formula; symmetry; case; theory; dNN(S–O) at q = +4 [Å]; off-center displacement of S (charge state +4) [Å]; dNN(S–O) at q = +2 [Å]; off-center displacement of S (charge state +2) [Å]; dNN(S–Al) at q = 0 [Å]; off-center displacement of S (charge state 0) [Å]
magnesium aluminum oxide spinel; Fd-3m; sulfur dopant on an oxygen site; DD-RSH-CAM; 1.62; 1.70; 1.72; 0.64; 2.23; 0.36